InGaZnO4 (amorphous, low density, 5.53 g/cm³), In atom (bonded to 5 O; to 6 O without the defect; 2.39 Å from the defect) at an O vacancy (charge +2; the missing O was bonded to 3 In; nearest metals In at 2.3 Å, In at 2.4 Å, In at 3.0 Å, Ga at 3.5 Å and In at 3.6 Å) by LAK on r²SCAN geometries (remark: such values missed their lab check, which had only other elements; a learned potential made the glass; includes a lasting rearrangement of the glass) -> C_Q (e²qQ/h) of ¹¹⁵In -235 MHz
the reaction SiHI* → SiH* + I* on Si-terminated MnP-type RhSi(011) (axes b < a < c) by harmonic transition-state theory on RPBE//rev-vdW-DF2 -> log10(kf/s⁻¹) at 200 °C 10.3, log10(kf/s⁻¹) at 300 °C 10.7, log10(kf/s⁻¹) at 400 °C 11.0, base-10 logarithm of the per-site reverse rate constant in s⁻¹ at 300 °C and unit coverages 11.1
a-Al2O3 slab with 7.2 surface OH per nm², reaction Si2H6 → SiH2(SiH3)* + H*, 1.11 nm² cell by r²SCAN+rVV10 (remark: not checked against measurements; a product has no bond to the surface, and might desorb; one patch of a glass that a learned potential made; the slab has a lower form) -> ΔEr for forming the adsorbed products from the non-interacting reactants -0.24 eV
Ti interstitial within a freestanding 2H-MoS2 monolayer by HSE06 (remark: the same atoms are lower as another defect; not checked against measurements) -> E_f (q = 0) vs. hcp Ti 3.43 eV
bare Rh(111) surface, Cl atom (in ClMoO2; bonded to Mo) of the adsorbed product of the step MoO2Cl2 → MoO2Cl* + Cl*, coverage 1.01 per nm² by r²SCAN+rVV10 (remark: the product may have lower forms) -> length of the Cl–Mo bond 2.26 Å, z − z(top heavy atom of the adsorbate-free surface) 3.7 Å
amorphous oxide with a metal composition of In:Ga:Zn = 1:3:6, O vacancy (charge +1; the missing O was bonded to 4 Zn; nearest metals Zn at 1.8 Å, Zn at 2.1 Å, Zn at 2.7 Å, Zn at 2.8 Å and Ga at 3.5 Å) by HSE06 (remark: not checked against measurements; a learned potential made the glass) -> energy relative to the average of the states with one more and one fewer electron (positive means this form is never stable) 0.18 eV
SiOCH model surface of methylated a-SiO2 (2.8 Si-CH3/nm², 1.4 OH/nm²), HfCl4 adsorbed on a full inhibitor layer of acetic acid (bound by AcOH + OH* → C2H3O2* + H2O; 0.7 per nm²), 1.45 nm² cell by transition-state theory on rev-vdW-DF2//r²SCAN+rVV10 (remark: not checked against measurements; one patch of a glass that a learned potential made; the slab may have a lower form; with estimated vibrations) -> Arrhenius activation energy Ea,des for desorption of the intact molecule, T = 250 °C 0.87 eV, common logarithm of k_des in s⁻¹ for the molecularly adsorbed species leaving intact at 150 °C 6.7, common logarithm of k_des in s⁻¹ for the molecularly adsorbed species leaving intact at 250 °C 8.7, common logarithm of k_des in s⁻¹ for the molecularly adsorbed species leaving intact at 350 °C 10.0
the gas-phase dissociative electron attachment e⁻ + CoF4 → CoF3⁻ + F by r²SCAN-D4//ωB97X-D3(BJ) (remark: not checked against measurements) -> thermodynamic threshold energy at 0 K -0.60 eV
the reaction cyclo[CH(SiCl2)CHCHCHCH]* → cyclo[CH(SiCl)CHCHCHCH]* + Cl* on Ru/Si-terminated CsCl-type RuSi(110) by harmonic transition-state theory on rev-vdW-DF2 (remark: this method missed its lab check on barriers) -> log10(kf/s⁻¹) at 200 °C 6.1, log10(kf/s⁻¹) at 300 °C 7.3, log10(kf/s⁻¹) at 400 °C 8.1, base-10 logarithm of the per-site reverse rate constant in s⁻¹ at 300 °C and unit coverages 9.3
clean Mo(110) compared with amorphous SiO2 with an OH density of 4.1 nm⁻², initial uptake of Mo(CO)6 after the inhibitor butanoic acid (100 Pa; a full layer wherever it stays), precursor at 10 Pa by transition-state theory on r²SCAN+rVV10 (no better than guessing on published processes) (remark: this method missed its lab check on sticking probabilities; first steps on ideal surfaces, not a film's selectivity; one patch of a glass that a learned potential made; the slab has a lower form; this approach missed its lab check on selectivity; uptake on Mo(110) is rough; uptake on SiO2 is rough) -> log10[uptake rate on Mo(110) / uptake rate on SiO2] at 150 °C -10.7, log10[uptake rate on Mo(110) / uptake rate on SiO2] at 250 °C -9.4
HfO2(-111) (monoclinic, hydroxylated, 2.3 terminal OH nm⁻² + 2.3 bridging OH nm⁻²), surface Hf atom (bonded to 6 O, and to O of the adsorbate; 1.8 Å below the adsorbate-free surface's top heavy atom; one of 2 alike) beside the adsorbed product of the step O-H* + SiPh(OMe)3 → O-SiPh(OMe)2* + MeOH, coverage 0.76 per nm² by r²SCAN on r²SCAN+rVV10 geometries (remark: the product may have lower forms) -> ground-state q_Bader(Hf) 2.66 e, Hf Bader charge (core-hole state, incl. hole charge) 2.81 e
β-Si3N4(0001) surface terminated with 6.0 NH2 and 6.0 NH per nm², band of the antisymmetric deformation of CH3 bonded to N (mixed with the umbrella of CH3 bonded to N; 8 modes per cell) at the reacting site after the step N-H* + SiMe2(NMe2)2 → N-SiMe(NMe2)2* + CH4, 1.5 nm² cell by r²SCAN+rVV10 (remark: such values missed their lab check in r2SCAN+rVV10; the product may have lower forms) -> lowest harmonic frequency in the band 1455 cm⁻¹, position of the band's highest-lying mode in the harmonic approximation 1513 cm⁻¹, harmonic vibrational wavenumber for light polarised along the surface normal 1502 cm⁻¹, infrared absorption wavenumber (harmonic approx., in-plane field) 1483 cm⁻¹
aqueous cleavage of the Si-O bond of Si(CH2NH2)(OH)2-OSiH3 (a cluster model of a low-k film or a silane's monolayer) by OH⁻, 3 further explicit waters, etchant at 1 mol/L, an alternative to the lowest path found, associative path by ωB97M-V/C-PCM//B3LYP-D4 (remark: this method missed its lab check) -> Gibbs free energy barrier at 25 °C (largest rise from the reactants or any preceding minimum) 74.5 kJ/mol
one Na atom on free-standing monolayer 1H-MoSe2 with a vacancy of one Mo and three of its Se neighbours (cut from the upper face), at the transition state for passing through by r²SCAN+rVV10 -> h above the central plane of the sheet -0.49 Å, Bader charge on the Na atom 0.81 e, m_Hirshfeld(Na) 0.00 μ_B, net magnetic moment (spin) 1 μ_B, shortest Na–Se distance d_min 2.63 Å, shortest Na–Mo distance d_min 3.19 Å
amorphous indium gallium oxide (In:Ga = 1:5 in atomic ratio) with interstitial oxygen, at a site where it rests at charge 0 as a peroxide ion, with O bonded to Ga at 1.95 Å, Ga at 1.98 Å, and O bonded to Ga at 1.92 Å, In at 2.58 Å by DD-PBE0 (remark: a learned potential made the glass; not checked against measurements, and a related check on crystals missed; one site in one model) -> E_CBM - E(2-/0) 2.06 eV, E(2-/0) - E_VBM 2.26 eV
reaction TiF4* + Si* → TiF3* + SiF* on Si-terminated C54-TiSi2(111) by rev-vdW-DF2 (remark: the saddle is only one stage's, and another may be higher; DFT didn't follow the whole path) -> stretched Ti-F bond length in the TS geometry (bond breaking) 1.89 Å, F-Si bond length in the transition state (forming bond) 2.26 Å, ν‡ (magnitude of the imaginary frequency, fixed slab) 107 cm⁻¹, transition-state net Bader charge of the adsorbate -0.30 e, change in forward activation energy on including zero-point energy -0.02 eV
gaseous ZrF(OH), name: fluoro(hydroxo)zirconium by r²SCAN-D4//ωB97X-D3(BJ) (remark: not checked against measurements; a ground state's spin is unsure) -> adiabatic IE 6.65 eV, VEA 0.60 eV, adiabatic electron affinity 0.65 eV
aqueous-phase Si–N bond cleavage by H2O in the silicon nitride model cluster Si(NHSiH3)2(OH)-NHSiH3, 3 further explicit waters, in pure water, direct path with no adduct by ωB97M-V/C-PCM//B3LYP-D4 (remark: this method missed its lab check; the change with temperature is unreliable; ωB97M-V's Si-N barriers are far below those from measured etch rates) -> lg(k/s⁻¹) per bond from Eyring theory in pure H2O at 80 °C -4.3, lg(k/s⁻¹) per bond from Eyring theory in pure H2O at 160 °C -2.7
titanium(III) nitride [Fm-3m, #225], close-packed ledge of type B (triangular microfacet) on the (111) surface, N-terminated,, unreconstructed, one layer high, from the vicinal (332) surface with terraces 13.8 Å wide, second lowest-energy edge termination in PBEsol at midway chemical potentials, whose least coordinated atom is N with 2 neighbours, with 0.33 more N atoms per period than the crystal and its terraces would have by r²SCAN+rVV10 on rescaled PBEsol geometries (remark: such dipoles came out smaller than the few measured ones) -> dipole moment per step-edge period μ_step (positive for a work function decrease) -0.141 D
β-Ga2O3:Mo (C2/m) with [Mo] = 3.2×10²¹ cm⁻³ (8.33% of the Ga sites), periodic array of neutral dopants, site beside 6 O, at the undoped r2SCAN lattice, no spin-orbit coupling by TASK on r²SCAN geometries (remark: not checked against measurements) -> ΔE_VBM (doped minus undoped, host cores aligned) -0.077 eV, unfolded spectral weight of the valence band maximum 96 %, fraction of the valence band edge state on molybdenum 0.3 %, spin splitting at the top of the valence band (E_minority − E_majority) 0.026 eV, doping-induced conduction band edge shift (aligned at the host cores) 0.238 eV, Bloch spectral weight of the CB edge 93 %
bare Ru(0001), intact adsorbed GaCl3, coverage 0.99 per nm² by r²SCAN on r²SCAN+rVV10 geometries (remark: at best metastable, as a reacted form is lower) -> WF after adsorption 4.98 eV
isolated neutral He–Pb atom pair, lowest electronic state found, head-on collision, by centre-of-mass energy by scalar-relativistic CCSD(T) (remark: not checked against measurements) -> r_min(E = 300 eV) 0.4949 Å, r_min(E = 1000 eV) 0.313 Å, r_min(E = 3000 eV) 0.1893 Å
Pca2_1 ZrO2:(Al,Gd) with 6.25% Al and 6.25% Gd on the cation sublattice and 3.12% charge-compensating V_O on the O sublattice, stress-free, one quasi-random Zr28Al2Gd2O62 cell, single domain, axis 1 the long one and 3 along the polarization as counted from fluorite by r²SCAN+rVV10 (remark: not checked against measurements; a more distorted form of the stress-free polar phase is lower) -> C44 72 GPa, C55 53 GPa, C66 97 GPa
Lu3Ir2Ge3 [Cmcm, #63], r2SCAN structure, axes a < b < c by r²SCAN+SOC + Boltzmann transport with a constant relaxation time (remark: the same calculation in r2SCAN missed its lab check on Hall coefficients for a constant mean free path; the mean Hall coefficient's sign depends on the scattering that is assumed; so anisotropic that a polycrystal's value can lie far from the mean) -> ordinary Hall coefficient for B ∥ a and ωcτ ≪ 1 at 295 K (RH < 0 for electrons) -4.38 ×10⁻¹⁰ m³/C, normal Hall coefficient at 295 K (low field along b, negative for n-type conduction) 4.22 ×10⁻¹⁰ m³/C, ordinary Hall coefficient R0 in the low-field limit (T = 295 K, H ∥ c, negative for electrons) 7.17 ×10⁻¹⁰ m³/C, direction-averaged ordinary low-field Hall coefficient RH at 295 K (negative for electrons) 2.34 ×10⁻¹⁰ m³/C
substitutional I on the Se site in freestanding 2H-MoSe2 monolayer by r²SCAN+rVV10 (remark: a lower bound, as the guest's own compounds aren't counted; not checked against measurements) -> E_f(q = 0), Mo-rich, μ_I = μ(solid I) 0.99 eV, E_f(q = 0), Se-rich, μ_I = μ(solid I) 2.01 eV
isolated neutral Sc–Pd atom pair, lowest electronic state found, head-on collision, by centre-of-mass energy by scalar-relativistic ωB97M-V (remark: not checked against measurements) -> r_min(E = 1000 eV) 0.592 Å, r_min(E = 3000 eV) 0.4052 Å
H-terminated Si(110) (one H per top-layer Si atom), reaction Si-H* + PCl3 → Si-Cl* + PHCl2, 1.25 nm² cell, gas at 10 Pa by transition-state theory on ωB97M-V//r²SCAN+rVV10 (remark: r2SCAN+rVV10 missed its lab check on sticking probabilities) -> Arrhenius activation energy for reaction from the adsorbed state (250 °C) 2.17 eV, log10 of the forward rate constant from the adsorbed state (s⁻¹) at 250 °C -8.8, log10 of the rate constant of the reverse reaction in s⁻¹ at 250 °C -14.7, log10 γ (γ = reaction probability per collision) at 250 °C -22.2
Si(001) with an overlayer of Si4O5N2, Si atom (bonded to 2 O at 1.59 to 1.63 Å and 2 N at 1.72 to 1.78 Å; 2.5 Å from the defect's centre; 1.5 Å into the amorphous Si4O5N2 from the interface) at a Si dangling bond (backed by two N and one O) (charge +1; 1.4 Å into the amorphous Si4O5N2 from the interface) in a stack by r²SCAN ΔSCF on HSE06 geometries (remark: atoms' shifts narrowly missed their lab check; one small model of the interface; the frozen core made Si's shifts 12% too large in test molecules) -> Si 2p core-level shift relative to the same atom in the defect-free structure 1.14 eV
single N atom adsorbed on Ti(0001) by RPBE (remark: not checked against measurements) -> adatom adsorption energy E_ads (gas-phase atom as zero, negative if bound) -7.647 eV
indium mononitride [P6_3mc, #186], glide on (0001) with slip vector 1/3[2-1-10], in the shuffle set by LDA on r²SCAN geometries (remark: not checked against measurements) -> unstable SFE with out-of-plane relaxation only 1480 mJ/m²
cleavage of the B–O bond in the borosilicate glass model cluster B(OH)2-OSi(OH)3 by aqueous HF, 3 further explicit waters, etchant at 1 mol/L, associative path by ωB97M-V/C-PCM//B3LYP-D4 (remark: this method missed its lab check; the change with temperature is unreliable) -> decadic logarithm of the Eyring–Polanyi rate per bond in s⁻¹ at 80 °C with etchant at 1 mol dm⁻³ 3.8
Mo(110) bearing 0.9 terrace Cl per nm², etch step *MoO2Cl + *Cl → MoO2Cl2(g) (the Mo is an adatom, and takes Cl from the terrace), 1.12 nm² cell by rev-vdW-DF2//r²SCAN+rVV10 (remark: not checked against measurements) -> ΔE_rxn (to separated products) 5.43 eV, E_rxn to the adsorbed product state 0.61 eV, energy of the desorbed gaseous product relative to its adsorbed state 4.82 eV, ΔEr to the lowest-energy adsorbed product found 0.44 eV, energy cost of releasing the gaseous product from its lowest adsorbed form found 4.99 eV